Q: What does r2SCAN give for a Ga dangling bond (backed by three N) after S addition, near the interface of Si3N4 on the polar faces of GaN (Si3N4/GaN interface 1, gallium-polar (0001) orientation of the GaN, 0.6 Å into the GaN) (remark: one site in one model; the glass itself may hold the carrier; a lower structure may be missing; the passivant also bonds to other atoms; its rebonding leaves an atom further out short of a bond; the same calculation in HSE06 missed its lab check)?
A: The transition level above valence band of GaN (+2/+1) is 0.36 eV.

Q: What does rev-vdW-DF2//r2SCAN+rVV10 give for the reaction N(g) → N(surface) on initially bare Al(100), after adsorbing 12.6 N per nm² (1.27 nm² cell) (remark: r2SCAN+rVV10 missed its lab check; a rebuilt layer, which a real surface needn't reach)?
A: The mean reaction energy (from zero up to this coverage) is -7.34 eV.

Task: estimate the r2SCAN ΔSCF result for a Ga atom (with a share of the trapped electrons; neighbours O at 1.89, 1.92 and 1.93 Å; nearest metal Zn at 2.37 Å; 3.08 Å from the defect) at an O vacancy holding one H (charge -1; as H on metal; the missing O was bonded to 2 Ga and 2 Zn; nearest metals Zn at 1.8 Å, Zn at 2.2 Å, Ga at 2.7 Å, Ga at 3.1 Å and Ga at 3.4 Å) in amorphous oxide with a metal composition of In:Ga:Zn = 1:3:6 (remark: not checked against measurements; a learned potential made the glass; it may ionize in a larger cell; metals trap two of the electrons, and in HSE06 such forms are almost never as stable as charge +1; without the cell's charged background, about 0.2 eV higher per unit of positive charge).
Answer: core-level Ga 2p binding-energy shift (relative to its element's mean in the defect-free film) -0.68 eV

Task: estimate the LC-ωPBE-D3(BJ)/SMD//B3LYP-D4 result for the aqueous reaction of water with the WO3 model cluster WO2(OH)-OWO2OH that breaks the W–O bond (neat H₂O, hydrolytic route, 6 added explicit H₂O) (remark: this method missed its lab check; the metal has fewer neighbors than in many solids, so may react far more easily than its film; the metal may hold too few waters; ωB97M-V's barriers on metals are below measured ones; forms with a further bridge, which can be much lower, were left out).
Answer: Gibbs energy barrier at 25 °C (largest rise from the reactants or any minimum reached first) 51.1 kJ/mol and log10 of the Eyring rate per bond in s⁻¹ (25 °C, in pure water) 3.8

Q: What does rev-vdW-DF2 give for an ordered monolayer of the phosphonic acid C18H39O3P (R-PO(OH)2 → RPO3H* + ½ H2, R = octadecyl) on bare NiAl(110) (3.46 molecules per nm², 2 per cell) (remark: this kind of calculation missed its lab check; such changes were mostly too negative)?
A: The change in work function on coating is -1.73 eV.

Task: estimate the HSE06 on r2SCAN geometries result for an O atom (bonded to 1 In, 1 Ga and 1 Zn; 3.28 Å from the defect) at an O vacancy (charge 0; the missing O was bonded to 2 In, 1 Ga and 1 Zn; nearest metals Zn at 1.5 Å, Ga at 1.6 Å, In at 2.7 Å, In at 2.7 Å and Zn at 3.2 Å) in amorphous In-Ga-Zn oxide (In:Ga:Zn = 2:1:2) (remark: such values missed their lab check; a learned potential made the glass; the sign means little, as η is near 1).
Answer: quadrupole coupling C_Q of ¹⁷O -4.43 MHz

Q: What does r2SCAN give for a Ga atom (bonded to 4 O at 1.81 to 1.88 Å) in amorphous oxide with a metal composition of In:Ga:Zn = 2:1:3 (defect-free quenched configuration #4) (remark: such values missed their lab check; a learned potential made the glass)?
A: The quadrupole coupling C_Q of ⁷¹Ga is 16.9 MHz and the field-gradient asymmetry η is 0.87.

Q: What does rev-vdW-DF2 on r2SCAN+rVV10 geometries give for the reaction Si-N + H2 → Si-H + H-N of one molecule with one Si-N bond in Si4O5N2 in the amorphous state (bond of 1.84 Å with low transition-state and product energies, the attacked Si with 3 O and 1 N, the leaving N in 3-fold Si coordination at 110° and 142° to the bond) (remark: not checked against measurements; a learned potential made the glass)?
A: The energy of the molecule beside the bond before it reacts (relative to the free gas and the empty glass) is 0.39 eV.

Q: What does rev-vdW-DF2 give for Rh(C2H4)2(C5H7O2) on CO-precovered Rh(111) (7.6 CO per nm²) (1.57 nm² cell, acac: acetylacetonate) (remark: this method missed its lab check on clean surfaces; it may split as it lands)?
A: The change in adsorption energy from the clean surface (positive if weaker) is 0.68 eV.

Task: estimate the rev-vdW-DF2 result for CH3 adsorbed on the Ir(111) surface precovered with 2.9 × 10^14 CH2CHCH2/cm² (1.03 nm² surface supercell) (remark: this method missed its lab check on clean surfaces).
Answer: adsorption energy (negative if bound) -2.08 eV and change in adsorption energy from the clean surface (positive if weaker) 0.14 eV

Q: What does HSE06 on r2SCAN geometries give for a Zn atom (bonded to 4 O at 1.98 to 2.02 Å) in amorphous In-Zn oxide (In:Zn = 1:2) (defect-free, quenched sample 3) (remark: such values missed their lab check; a learned potential made the glass)?
A: The quadrupole coupling C_Q of ⁶⁷Zn is 42.8 MHz.

Q: What does PBEsol ΔSCF on r2SCAN+rVV10 geometries give for an N atom (in C5H16NSi, which has no bond to the surface; bonded to H, 2 C and Si; donating an H bond to O) of reacted SiMe3(NMe2) (turned into C5H16NSi (with H from the slab, with no bond to the surface)) on low quartz SiO2(10-10) with 7.6 vicinal hydroxyls per nm² (θ = 0.76 nm⁻²) (remark: not checked against measurements; other products may be lower)?
A: The core-level N 1s binding-energy shift (relative to N bonded to 2 C and Si in gaseous SiMe3(NMe2)) is 2.43 eV.

Q: What does HSE06 give for N-vacancy defect near the interface between Al2SiO5 and GaN(0001) (GaN (0001) Ga-face against Al2SiO5, interface 1, 1.5 Å into GaN, site bonded to 4 Ga) (remark: one site in one model; a metastable level; the defect moves or rebonds away from this site; includes a wider rearrangement of the stack; not converged with the cell's size; this method missed its lab check)?
A: The transition level above valence band of amorphous Al2SiO5 (+2/+1) is 2.86 eV and the transition level below conduction band of amorphous Al2SiO5 (+2/+1) is 2.85 eV.

Task: estimate the BEEF-vdW on rev-vdW-DF2 geometries result for an ordered monolayer of the carboxylic acid C7H5F9O2 (R-COOH → RCOO* + ½ H2, R = 1H,1H,2H,2H-perfluorohexyl) on bare W(110) surface (areal density 2.36 nm⁻², 1-molecule supercell) (remark: not checked against measurements; a carboxylate has bent over, and binds through its carbon too).
Answer: reaction energy per molecule (from the uncoated surface and the gas, negative if favourable) -2.25 eV

Q: What does ωB97M-V//r2SCAN+rVV10 give for the reaction Si2H6(g) → SiH3* + SiH3* (dissociative adsorption; SiH3 goes to the Ga atom and SiH3 to the As atom) at two bonded surface atoms (bare Ga and bare As) on clean (110)-oriented GaAs surface (surface cell area 1.35 nm²) (remark: not checked against measurements)?
A: The adsorption energy before reaction (negative if bound) is -0.50 eV and the reaction energy (from the separated reactants to the product) is -1.14 eV.

Q: What does HSE06 give for a N(O) center in rutile SnO2 (P42/mnm, no. 136) (total magnetic moment 2 μB for q = +3 and 1 μB for q = +2) (remark: it has rearranged away from the named sites; one charge is never the lowest (negative U))?
A: The transition level above valence band (+3/+2) is 0.75 eV and the transition level below conduction band (+3/+2) is 2.11 eV.

Q: What does r2SCAN give for a free-standing 2.99 nm thick (0001) film of Ru (P63/mmc, no. 194) (slab of 14 atomic layers, ordered F adlayer (7.9 atoms/nm²) on the top surface, 300 K, transport along [11-20], projected onto atomic spheres)?
A: The share of the ballistic conductance (layer 12 from the top) is 6.8 %, the share of the ballistic conductance (layer 13 from the top) is 6.5 % and the share of the ballistic conductance (layer 14 from the top) is 9.5 %.

Task: estimate the r2SCAN result for an O vacancy holding one H in amorphous Sn-Zn oxide (Sn:Zn = 2:1) (charge -1, with H bonded to Zn at 1.61 Å, Zn at 1.70 Å, and 2.63 Å from the nearest O) (remark: a learned potential made the glass; this method's wavenumbers just missed their lab check).
Answer: highest harmonic wavenumber of H 1796 cm-1 and Bader charge of H -0.43 e

Task: estimate the PBEsol on r2SCAN geometries result for a W(V) center in vanadium aluminum carbide (V2AlC) (P63/mmc, no. 194) (remark: not checked against measurements).
Answer: solution energy (against bulk W and bulk V) 0.79 eV

Q: What does DD-RSH-CAM give for a Ta(Ba) center in rhombohedral BaTiO3?
A: The zero phonon line (hole capture at charge +2) is 3.62 eV, the relaxation energy (hole capture at charge +2) is 0.98 eV, the mean phonon energy (hole capture at charge +2) is 87 meV, the lower bound on the Huang Rhys factor (hole capture at charge +2) is 11.3, the classical barrier to nonradiative capture (hole capture at charge +2) is 1.77 eV and the emission peak if radiative (hole capture at charge +2) is 2.64 eV.

Task: estimate the ωB97M-V/SMD//B3LYP-D4 result for OH⁻-mediated Ge–Si bond scission in the SiGe model cluster GeH2(SiH3)-SiH3 in water (6 extra explicit H2O, [etchant] = 1 M, direct route, no adduct) (remark: this method missed its lab check; no saddle was found, so a constrained structure stands in for it).
Answer: Gibbs energy of the first transition state relative to the separated reactants (Ge-O forms and Ge-Si breaks, 25 °C) 114.2 kJ/mol

Q: What does PBE0-D3(BJ) on r2SCAN+rVV10 geometries give for the reaction Si-N + HBr → Si-Br + H-N of one molecule with one Si-N bond in Hf2Si2O5N2 in the amorphous state (lowest-lying among such bonds considered) (remark: the same calculation in r2SCAN+rVV10 missed its lab check on reaction energies; a learned potential made the glass; the search is unsure in glasses with a metal)?
A: The reaction energy (from the free gas and the empty glass, negative if favourable) is -0.77 eV.

Q: What does HISS give for a Si vacancy with N in place of C beside it near the interface of SiO2 on the polar faces of 4H-SiC (3.2 Å into the 4H-SiC from its (0001) silicon-face interface with SiO2 (interface 1)) (remark: one site in one model; the defect moves or rebonds away from this site; not checked against measurements)?
A: The passivation reaction energy (negative if exothermic) exchanging atoms with N2 molecules and graphite (Fermi level at mid-gap of 4H-SiC) is -2.84 eV.

Task: estimate the PBEsol ΔSCF on r2SCAN+rVV10 geometries result for a C atom (bonded to H and 2 C; one of 3 alike) of intact adsorbed pyridine on anatase TiO2(101) fluorinated to 5.2 terminal and 5.2 bridging F per nm² (θ = 0.86 nm⁻²) (remark: its lab check passed, but had no case like this).
Answer: core-level C 1s binding energy (from the vacuum level of the adsorbate-free surface, calibrated to one measured line) 291.50 eV